r2SCAN meta-GGA gives the 197Au Mössbauer spectrum of Ta2Co3Au2 (R-3m) a field gradient's asymmetry (Au) of 0.00. r2SCAN meta-GGA gives La2HgO2S2 (P42/nmc) a field gradient's asymmetry (La) of 0.02, a field gradient Vzz (Hg) of -5.59 ×10²¹ V/m² and a field gradient's asymmetry (Hg) of 0.00. r2SCAN meta-GGA predicts that YRu₂IrB (P4/mmm, tetragonal) has a field gradient's asymmetry (Ru) of 0.08. r2SCAN meta-GGA predicts that Sr₂Ca₆Au (Fm3̄m, cubic) has a field gradient's asymmetry (Ca) of 0.00. r2SCAN meta-GGA gives CaFeIrC₂ (Cm, monoclinic) a field gradient's asymmetry (Fe) of 0.65. r2SCAN meta-GGA predicts that Ti2RhIr (Cmcm) has a field gradient's asymmetry (Rh) of 0.12, a field gradient Vzz (Ir) of -9.89 ×10²¹ V/m², a field gradient's asymmetry (Ir) of 0.91, a quadrupole coupling size (Ir) of 195 MHz and a highest NQR line (Ir) of 110 MHz. r2SCAN meta-GGA gives Pb₂OsO₆ (P2₁/c, monoclinic) a field gradient's asymmetry (Pb) of 0.07, a field gradient Vzz (Os) of 3.74 ×10²¹ V/m², a field gradient's asymmetry (Os) of 0.85, a quadrupole coupling size (Os) of 77.8 MHz and a highest NQR line (Os) of 43.4 MHz. r2SCAN meta-GGA predicts that Sr₂Au₆Ge₃ (P6̄2m, hexagonal) has a field gradient's asymmetry (Ge) of 0.47. r2SCAN meta-GGA gives La₂Cu₃Au₂ (C2/m, monoclinic) a field gradient's asymmetry (La) of 0.02, a field gradient Vzz (Au) of 25.4 ×10²¹ V/m² and a field gradient's asymmetry (Au) of 0.64. r2SCAN meta-GGA gives MgPd₄Pt₄ (I4/mmm, tetragonal) a field gradient's asymmetry (Pd) of 0.75. r2SCAN meta-GGA gives ZrPd₂Au (Pmmn, orthorhombic) a field gradient's asymmetry (Pd) of 0.39. r2SCAN meta-GGA predicts that BaMgAg2Au (Imm2) has a field gradient's asymmetry (Mg) of 0.07.